## orthorhombic ordered Cs$_{0.75}$Na$_{0.25}$Pb(010) in Cmcm, #63, top layer Cs, then 2 Pb, from the bulk band edges
r2SCAN meta-GGA results
electron affinity χ: 1.35 eV

## stannite SnZnCu$_{2}$S$_{4}$(110), top layer ZnSnS$_{2}$, then Cu$_{2}$S$_{2}$ and, on the other side, top layer Cu$_{2}$S$_{2}$, then ZnSnS$_{2}$
r2SCAN meta-GGA results
mean surface energy γ: 0.55 J m-2
directionally averaged mean tensile surface stress f: 0.5 N/m

## CeOs2B2 in Fddd, (001) surface, ending in Os over CeB2
r2SCAN meta-GGA results
electron work function: 3.54 eV

## litidionite (CuNaKSi$_{4}$O$_{10}$), (01-1) facet, top layer half a plane of O, then Si, O, half a plane of O and O, from the bulk band edges
HSE06 hybrid DFT results
electron affinity χ: 2.69 eV

## orthorhombic BeHg$_{2}$Te$_{3}$(110) in Cmc2$_{1}$, #36, top layer HgBeTe, then Te, from the bulk band edges
r2SCAN+rVV10 results
electron affinity χ: 4.31 eV

## TiSn2O6 in P42/mnm, (101) surface, ending in half a plane of Ti over O, from the bulk band edges
r2SCAN meta-GGA results
valence band maximum below the vacuum level: 7.53 eV

## wurtzite-stannite CdCu$_{2}$GeSe$_{4}$, Li$_\text{Cd}$ center
HSE06 hybrid DFT results
E(1-/0) - E$_{VBM}$: 0.05 eV
E$_{CBM}$ - E(1-/0): 0.89 eV

## monoclinic Mn$_{3}$As$_{2}$(101) in C2/m, #12, top layer As, then As and 2 Mn
r2SCAN meta-GGA results
electron work function: 4.50 eV